DFT results

We ran DD-r2SCAN on Li on Ga's site next to Si on Ga's site in beta-Ga2O3 (C2/m) (in its lowest form at each charge) (remark: not checked against measurements) and found that its (0/+) charge transition level above the VBM is 1.95 eV, its linear pressure coefficient of ε(+1/0) − E_VBM is -3 meV/GPa and its pressure coefficient of the (+1/0) transition level relative to the conduction band, as depth below the CBM is 48 meV/GPa.
When the silicon interstitial (Si_i) in Al7BN8 (Cm, #8) (ordered phase of the alloy) is calculated with DD-RSH-CAM (remark: a lower state may be missing; the guest may have taken a host atom's site; not converged with the cell's size; this method missed its lab check), the (2+/4+) charge transition level above the VBM is 2.64 eV and the (2+/4+) charge transition level below the CBM is 3.26 eV.